Calculated properties

With r2SCAN+D3(BJ), we obtain for a sheet of MgTe (R-3m) (1 layer) a conduction band minimum below the vacuum level of 2.79 eV.

With PBEsol, we obtain for Ba2TbSbO6(1 1 0) surface (No. 225) (6.0 Å thick film) a magnetic moment per atom of 0.60 μB/atom.

With HSE06, we obtain for the neutral V_H defect in NaHF2 (No. 58) (supercell size: 32 atoms) a calculated widest gap in the density of states around EF of 4.634 eV, a calculated occupied-unoccupied gap of 4.570 eV, a total spin moment ms of the cell of 1 μB and a largest local spin magnetic moment μ_spin of 0.465 μB.

Calculations on WFe5Al4(1 0 1) surface (No. 123) (11.3 Å thick film) with PBEsol yield a magnetic moment per atom of 0.36 μB/atom.

With N12, we obtain for Bi6Te3S5 (Cm) a D(E) averaged from about 0.4 eV below to about 0.4 eV above EF of 0.273 states/eV per atom.

With MS-PBEl, we obtain for Hf2WSi2 (No. 127) (remark: doubtful: it includes the strain energy of another functional's geometry) an E_form of -0.66 eV/atom.

With HSE06, we obtain for the S_As defect (next to 3 As and 1 Fe) in FeAs4 (No. 12) (sublattice concentration 1/24) (remark: doubtful: the reference from which the result counts may be unsound) a substitution energy E_sub of 1.04 eV.

Calculations on the neutral V_La defect (13-fold site) in MgLa2Y (No. 12) (supercell size: 32 atoms) with r2SCAN yield a D(E) averaged from about 0.4 eV below to about 0.4 eV above EF of 1.239 states/eV per atom.

With HSE12s, we obtain for Ca6ZnAl (C2/m) a D(E) averaged from about 0.4 eV below to about 0.4 eV above EF of 0.658 states/eV per atom.

Calculations on BeSe (No. 129) with r2SCAN50 yield a calculated widest gap in the density of states around EF of 5.782 eV and a calculated occupied-unoccupied gap of 5.782 eV. Experiment gives BeSe (adamantine, F-43m) a band gap of 4.3 eV (300 K).

Calculations on the neutral F_i defect in CsGeO6I (No. 149) (supercell size: 27 atoms) with PBEsol+SOC yield a total spin moment ms of the cell of 0.998 μB, a largest local spin magnetic moment μ_spin of 0.420 μB and a maximum absolute local orbital moment of 0.001 μB.

With PBEsol, we obtain for BaCaZnIn (No. 216) an a of 7.848 Å, a calculated density of 4.914 g/cm3, a mean nearest-neighbour (NN) spacing of 3.398 Å and a shortest nearest-neighbor distance of 3.398 Å.

With AM05, we obtain for the neutral Hf_Zr defect in HfZr2TiO8 (No. 12) (supercell size: 36 atoms) a calculated widest gap in the density of states around EF of 2.479 eV and a calculated occupied-unoccupied gap of 2.479 eV.

Calculations on the neutral C_i defect in RbC3O3 (No. 12) (supercell size: 28 atoms) with MN12-SX yield a calculated occupied-unoccupied gap of 0.917 eV.

With r2SCAN, we obtain for Ti3Co2Cu(1 1 0) surface (No. 123) (6.3 Å thick film) (remark: doubtful) a D(E) averaged from about 0.2 eV below to about 0.2 eV above EF of 0.645 states/eV per atom, a spin polarisation in the vicinity of the Fermi level of -0.44 % and a largest local spin magnetic moment μ_spin of 1.265 μB.

Calculations on Sc2Zn2Sn (No. 12) with OFR2 yield a D(E) averaged from about 0.4 eV below to about 0.4 eV above EF of 0.694 states/eV per atom.